DFT results

## Mo7 N12 Ti1 (Cm, monoclinic)
DFT-PBEsol results
bulk elastic modulus: 235 GPa

## Ag1 Al1 As2 Se1 Sr2 (R3m, rhombohedral)
DFT-HSE06 results
mean atomic volume: 25.8 Å³/atom

## C5 K1 (001) (Pmmm, orthorhombic)
DFT-r2SCAN results
surface energy per unit area: 0.14 J m-2

## Bi1 Cs2 O3 Tl1 (P213, cubic)
DFT-HSE06 results
enthalpy of formation: -1.15 eV atom⁻¹